Calculated properties

PBEsol on HSE06 geometries predicts that Ba on Hf's site next to W on Hf's site in monoclinic HfO2 (space group P21/c) (charge +1, spin 1/2, about C1 symmetry, nucleus: Hf with 7 O at 2.00 to 2.79 Å, 2.79 Å from the atom with the most spin) (remark: a lower, rearranged state exists; the isotropic part lacks core polarization) has an isotropic hyperfine coupling constant of ¹⁷⁷Hf of -11.4 MHz and a ¹⁷⁷Hf anisotropic hyperfine parameter b (A∥ = a + 2b) of 0.05 MHz.